r2SCAN meta-GGA gives thallium(I) metaphosphate (space group P2_1/c) a ρ_calc of 5.74 g/cm³, an energy relative to the most stable decomposition products of -102 meV per atom and an E_coh of 4.78 eV/atom. r2SCAN meta-GGA predicts that Pd11Tl5 (space group I4/mmm) has a ρ_calc of 13.29 g/cm³, an E_coh of 3.71 eV/atom and a density of states at the Fermi energy of 0.265 per eV per atom. r2SCAN meta-GGA gives CaNdNi2 (space group R3m) a ρ_calc of 5.05 g/cm³, an energy relative to the most stable decomposition products of 14 meV per atom and a density of states at the Fermi energy of 0.64 per eV per atom. r2SCAN meta-GGA predicts that RhZn (space group Pm-3m) has a ρ_calc of 10.50 g/cm³, an E_coh of 3.89 eV/atom and a density of states at the Fermi energy of 0.467 per eV per atom. r2SCAN meta-GGA predicts that Ba5Cd4Zn6O15 (space group C2/m) has a ρ_calc of 6.81 g/cm³, an energy relative to the most stable decomposition products of 47 meV per atom and an E_coh of 4.10 eV/atom. GGA-PBE gives CsCl-type LuRh a ρ_calc of 12.15 g/cm³, an energy relative to the most stable decomposition products of -138 meV per atom, an E_coh of 5.88 eV/atom and a density of states at the Fermi energy of 0.39 per eV per atom. r2SCAN meta-GGA predicts that Ga2Al2C3 (space group F-43m) has a ρ_calc of 4.72 g/cm³ and an E_coh of 4.94 eV/atom. r2SCAN meta-GGA predicts that BaRh2 (space group P6_3/mmc) has a ρ_calc of 9.37 g/cm³, an energy relative to the most stable decomposition products of 40 meV per atom, an E_coh of 4.42 eV/atom and a density of states at the Fermi energy of 0.99 per eV per atom. r2SCAN meta-GGA predicts that CuSc2PS2 (space group R3m) has a ρ_calc of 3.74 g/cm³, an energy relative to the most stable decomposition products of 72 meV per atom and an E_coh of 5.09 eV/atom. r2SCAN meta-GGA gives ferroelectric KDP (monobasic potassium phosphate) a ρ_calc of 2.34 g/cm³, an energy relative to the most stable decomposition products of -23 meV per atom and an E_coh of 4.48 eV/atom. Experimentally, KH2PO4 (I-42d) has a density of 2.34 g/cm³ (single crystal). r2SCAN meta-GGA predicts that Pr4Ir6Ge10H (space group P1) (spin-restricted) has a ρ_calc of 10.77 g/cm³ and a density of states at the Fermi energy of 0.362 per eV per atom. r2SCAN+rVV10 gives PbCuAsS3 (space group Pmn21) a ρ_calc of 5.43 g/cm³, an energy relative to the most stable decomposition products of 12 meV per atom and an E_coh of 3.64 eV/atom. Experimentally, PbCuAsS3 (Pmn21) has a density of 5.54 g/cm³ (seligmannite, calculated from X-ray cell).